DFT results

C7H10CoN2O11 (P-1)
functional: r2SCAN+U+rVV10
elastic constant (C44): 25.1 GPa
elastic constant (C55): 6.6 GPa
elastic constant (C66): 13.7 GPa
elastic constant (C14): 0.4 GPa
elastic constant (C15): 1.0 GPa
elastic constant (C16): 1.7 GPa

Cs2Mn3Te4 (Ibam)
functional: r2SCAN+rVV10
elastic constant (C44): 15.8 GPa
elastic constant (C55): 15.2 GPa
elastic constant (C66): 14.2 GPa

Y2RhGe (P2_1/m)
functional: r²SCAN
elastic constant (C46): -0.1 GPa

Be2TeS (I-42d)
functional: r²SCAN
elastic constant (C11): 127 GPa
elastic constant (C12): 47.6 GPa
elastic constant (C13): 49.3 GPa
elastic constant (C33): 128 GPa
elastic constant (C44): 67.9 GPa
elastic constant (C66): 66.3 GPa

YbAg2Si2 (I4/mmm)
functional: r²SCAN
elastic constant (C11): 150 GPa
elastic constant (C12): 47.0 GPa
elastic constant (C13): 70.1 GPa
elastic constant (C33): 165 GPa
elastic constant (C44): 53.4 GPa
elastic constant (C66): 41.6 GPa

Sr2Ir2Sn (C2/c)
functional: r²SCAN
elastic constant (C46): 1.4 GPa

Ba2Bi2O2S3 (C2/m)
functional: r2SCAN+rVV10
elastic constant (C46): 6.8 GPa

Cr2Ge2O7 (C2/m)
functional: r2SCAN+U
elastic constant (C44): 86.9 GPa
elastic constant (C55): 90.0 GPa
elastic constant (C66): 77.1 GPa
elastic constant (C15): 0.7 GPa
elastic constant (C25): 24.8 GPa
elastic constant (C35): -7.1 GPa

LuAu3 (Pmmn)
functional: r²SCAN
elastic constant (C11): 187 GPa
elastic constant (C12): 93.7 GPa
elastic constant (C13): 93.2 GPa
elastic constant (C22): 146 GPa
elastic constant (C23): 112 GPa
elastic constant (C33): 207 GPa

CaZr2Zn3 (P4/mmm)
functional: r²SCAN
elastic constant (C11): 111 GPa
elastic constant (C12): 64.7 GPa
elastic constant (C13): 58.4 GPa
elastic constant (C33): 120 GPa
elastic constant (C44): 51.3 GPa
elastic constant (C66): 68.2 GPa

ScTi5N6 (C2/m)
functional: r²SCAN
elastic constant (C11): 533 GPa
elastic constant (C12): 148 GPa
elastic constant (C13): 161 GPa
elastic constant (C22): 537 GPa
elastic constant (C23): 159 GPa
elastic constant (C33): 524 GPa

Ta2V3P2 (C2/m)
functional: r²SCAN
elastic constant (C44): 146 GPa
elastic constant (C55): 122 GPa
elastic constant (C66): 150 GPa
elastic constant (C15): 11.7 GPa
elastic constant (C25): 6.7 GPa
elastic constant (C35): -1.0 GPa

NbO(AsO4) (Pnma)
functional: r²SCAN
elastic constant (C44): 64.7 GPa
elastic constant (C55): 26.6 GPa
elastic constant (C66): 22.0 GPa

Ti2Nb3Mo2 (C2/m)
functional: r²SCAN
elastic constant (C44): 29.2 GPa
elastic constant (C55): 46.1 GPa
elastic constant (C66): 58.9 GPa
elastic constant (C15): -20.1 GPa
elastic constant (C25): -9.5 GPa
elastic constant (C35): 8.8 GPa

Sr3FeN3 (Cmcm)
functional: r²SCAN
elastic constant (C11): 130 GPa
elastic constant (C12): 43.0 GPa
elastic constant (C13): 44.5 GPa
elastic constant (C22): 148 GPa
elastic constant (C23): 39.0 GPa
elastic constant (C33): 159 GPa

C6H11NO (C2/c)
functional: r2SCAN+rVV10
elastic constant (C44): 1.9 GPa
elastic constant (C55): 6.2 GPa
elastic constant (C66): 4.5 GPa
elastic constant (C15): -3.1 GPa
elastic constant (C25): 1.6 GPa
elastic constant (C35): 0.0 GPa

Mg3MnNi2 (Fd-3m)
functional: r²SCAN
elastic constant (C11): 147 GPa
elastic constant (C12): 40.8 GPa
elastic constant (C44): 48.0 GPa

Al2Se5 (C2/m)
functional: r2SCAN+rVV10
elastic constant (C11): 28.1 GPa
elastic constant (C12): 8.2 GPa
elastic constant (C13): 8.8 GPa
elastic constant (C22): 99.3 GPa
elastic constant (C23): 13.4 GPa
elastic constant (C33): 43.6 GPa

MgGe4V2O12 (P1)
functional: r2SCAN+U
elastic constant (C11): 177 GPa
elastic constant (C12): 61.5 GPa
elastic constant (C13): 88.5 GPa
elastic constant (C22): 208 GPa
elastic constant (C23): 88.4 GPa
elastic constant (C33): 200 GPa

CuAg3Au4 (I4/mmm)
functional: r²SCAN
elastic constant (C11): 154 GPa
elastic constant (C12): 121 GPa
elastic constant (C13): 122 GPa
elastic constant (C33): 158 GPa
elastic constant (C44): 42.1 GPa
elastic constant (C66): 35.6 GPa

Hf2Mn (Fd-3m)
functional: r²SCAN
elastic constant (C11): 181 GPa
elastic constant (C12): 57.3 GPa
elastic constant (C44): 61.0 GPa

Sr2Al (C2/m)
functional: r²SCAN
elastic constant (C46): -3.1 GPa

LiEu2Fe2N3 (C2/c)
functional: r²SCAN
elastic constant (C44): 51.4 GPa
elastic constant (C55): 65.5 GPa
elastic constant (C66): 59.4 GPa
elastic constant (C15): -15.9 GPa
elastic constant (C25): 5.4 GPa
elastic constant (C35): -4.3 GPa

Ir2Ga9 (P2_1/c)
functional: r²SCAN
elastic constant (C44): 77.6 GPa
elastic constant (C55): 48.9 GPa
elastic constant (C66): 70.4 GPa
elastic constant (C15): -27.5 GPa
elastic constant (C25): 1.9 GPa
elastic constant (C35): -13.0 GPa

Ge2SbTe4 (C2/m)
functional: r2SCAN+rVV10
elastic constant (C46): 5.8 GPa

CuZnMnSnSe4 (I-4)
functional: r2SCAN+rVV10
elastic constant (C16): -1.1 GPa

BaBi4O6Cl2 (I4/mmm)
functional: r2SCAN+rVV10
elastic constant (C11): 124 GPa
elastic constant (C12): 75.5 GPa
elastic constant (C13): 26.2 GPa
elastic constant (C33): 53.3 GPa
elastic constant (C44): 22.3 GPa
elastic constant (C66): 63.8 GPa

Y2CoNi3P4 (P-4m2)
functional: r²SCAN
elastic constant (C11): 231 GPa
elastic constant (C12): 101 GPa
elastic constant (C13): 114 GPa
elastic constant (C33): 258 GPa
elastic constant (C44): 94.6 GPa
elastic constant (C66): 72.6 GPa

CuTiO3 (P-1)
functional: r²SCAN
elastic constant (C45): 17.6 GPa
elastic constant (C46): 3.9 GPa
elastic constant (C56): 5.7 GPa

M'-ErTaO4
functional: r²SCAN
elastic constant (C11): 341 GPa
elastic constant (C12): 94.3 GPa
elastic constant (C13): 131 GPa
elastic constant (C22): 197 GPa
elastic constant (C23): 98.6 GPa
elastic constant (C33): 345 GPa

Ca2MnTe3 (Cmcm)
functional: r2SCAN+rVV10
elastic constant (C11): 75.0 GPa
elastic constant (C12): 25.6 GPa
elastic constant (C13): 15.1 GPa
elastic constant (C22): 59.0 GPa
elastic constant (C23): 17.0 GPa
elastic constant (C33): 43.0 GPa

AgCuGaF6 (C2/c)
functional: r²SCAN
elastic constant (C46): -4.9 GPa